DFT results

- ordered Ta$_{0.8}$Nb$_{0.2}$W (P4/mmm): DFT-HSE06 min. optical phonon freq. at Γ (imag. as negative) 32.50 cm⁻¹
- Cd$_{5}$ZnSeS$_{3}$Te$_{2}$ (Cm), -3% biaxial strain in (010), no Poisson relaxation: PET-OMAD-S (machine-learned potential) min. optical phonon freq. at Γ (imag. as negative) 22.28 cm⁻¹
- Be$_{3}$Zn$_{5}$S$_{8}$ (P3m1): DFT-PBEsol min. optical phonon freq. at Γ (imag. as negative) 38.30 cm⁻¹, orientationally averaged electronic relative permittivity ε$_{r}$,∞ 5.799, phonon thermal conductivity κ$_{ph}$ in the plane normal to c at 300 K 20.66 W/(m·K), lattice thermal conductivity (κ$_{xx}$ + κ$_{yy}$ + κ$_{zz}$)/3 at 300 K with one isotope per element 19.83 W/(m·K), n$_{∞}$ (orientational average) 2.408, birefringence (n$_{e}$ − n$_{o}$) 0.038
- MgCu2SiS4 (Pmn21), -2.4% biaxial strain in the (010) plane: DFT-r2SCAN min. optical phonon freq. at Γ (imag. as negative) 57.61 cm⁻¹, orientationally averaged electronic relative permittivity ε$_{r}$,∞ 6.083, n$_{∞}$ (orientational average) 2.466
- ZnO2 (Pa-3), +3% biaxial strain in the (001) plane: DFT-HSE06 min. optical phonon freq. at Γ (imag. as negative) 121.6 cm⁻¹
- LaHf$_{2}$Zn$_{3}$In$_{6}$ (C2/m): MACE-MPA-0 (machine-learned potential) min. optical phonon freq. at Γ (imag. as negative) 44.89 cm⁻¹
- CsTl$_{2}$InCl$_{6}$ (R3), using the CsK$_{2}$InCl$_{6}$ cell parameters: DFT-r2SCAN min. optical phonon freq. at Γ (imag. as negative) 28.20 cm⁻¹
- Ta$_{5}$Ru (Cmmm), uniaxial ε_[100] = +4.5%, ε$_{⊥}$ = 0: DFT-r2SCAN min. optical phonon freq. at Γ (imag. as negative) 98.58 cm⁻¹